r2SCAN+rVV10 gives the reaction BCl3 → BCl2* + Cl* (dissociative adsorption) on bare monoclinic HfO2(-111) (1.31 nm² cell) (remark: charges from the smooth valence density) a Bader charge of the reacting Hf atom at the transition state of 2.65 e, a Bader charge of the reacting O atom at the transition state of -1.50 e, a Bader charge of the reacting B atom at the transition state of 2.13 e and a Bader charge of the reacting Cl atom at the transition state of -0.65 e.